Simulation summary

## low-density amorphous InGaZnO4 (5.53 g/cm³), O atom (bonded to 1 In, 1 Ga and 2 Zn; 2.64 Å from the defect) at an O vacancy holding one H (charge +1; as H on metal; the missing O was bonded to 1 Ga and 3 Zn; nearest metals Ga at 1.9 Å, Zn at 2.1 Å, Zn at 2.7 Å, Zn at 3.3 Å and Zn at 3.4 Å)
HSE06 on r²SCAN geometries results
remark: such values missed their lab check; a learned potential made the glass
C_Q (e²qQ/h) of ¹⁷O: 1.72 MHz